Computed values

| Formula | Case | Functional | Remark | Result |
|---|---|---|---|---|
| surface reaction CH2* → CH* + H* over η2-CuAl(001) (Al/Cu termination, b < c < a setting) | - | harmonic transition-state theory on optB88-vdW//rev-vdW-DF2 | the same calculation in rev-vdW-DF2 missed its lab check on barriers | log10 of the forward rate coefficient in s⁻¹ at 200 °C -3.6; log10 of the forward rate coefficient in s⁻¹ at 300 °C -0.7; log10 of the forward rate coefficient in s⁻¹ at 400 °C 1.4; log10 of the reverse rate constant in s⁻¹ at 300 °C, per site at unit coverages 2.7 |
| polar o-ZrO2 co-doped with cation-site Y (3.12%) and anion-site H (1.56%) | zero stress, single Zr31YO63H SQS, homogeneous polarization switching via Pbcm, O ions crossing the cation planes | r2SCAN+rVV10 | - | mean anion travel with respect to the cation sublattice 0.707 Å; average dynamical charge per anion along the switching path -1.98 e |